First-principles data

formula, method, remark, d_min(adatom–Cu) at the lowest-energy adsorption site [Å], "vertical adatom height in the most favourable adsorption site, referenced to the clean surface's outermost atom [Å]", QTAIM (Bader) charge at the minimum-energy site [e], unsigned Hirshfeld spin moment of the adatom in its ground-state adsorption site [μ_B]
single Ru adatom on the Cu_0.75Mg_0.25 top layer of Cu(111), r2SCAN+rVV10, functionals disagree on its spin; the added element's arrangement is assumed, 2.42, 1.17, -0.66, 1.94